DFT results

r²SCAN+rVV10 gives a Pca2_1 Hf$_{0.5}$Zr$_{0.5}$O$_{2}$ (111) slab in vacuum (5 cation layers) (P ∥ c, alt. Hf/Zr planes, O swapped for 2 F on both sides, 1× per side per 45 Å²) (remark: not checked against measurements) an avg. O bond length (O CN = 4, positive polar face) of 2.17 Å and an average q$_{Bader}$ of O bound to 4 cations (P+ face) of -1.34 e. r²SCAN+rVV10 gives a Pca2_1 HfO$_{2}$ (011) slab in vacuum (8 cation layers) ([001] polar axis, 1×2 in-plane cell, 1 F⁻ per 74 Å² cell added to the positive side, each paired with one F replacing O on the negative side) (remark: not checked against measurements) an avg. O bond length (O CN = 4, positive polar face) of 2.18 Å and an average q$_{Bader}$ of O bound to 4 cations (P+ face) of -1.35 e. r²SCAN+rVV10 predicts that a free-standing (111) film of 5 cation layers cut from polar orthorhombic (Pca21) ZrO2 (polar axis c, with 1 NH3 taken up on each face per 46 Å² cell) (remark: not checked against measurements) has an avg. O bond length (O CN = 4, positive polar face) of 2.19 Å and an average q$_{Bader}$ of O bound to 4 cations (P+ face) of -1.36 e.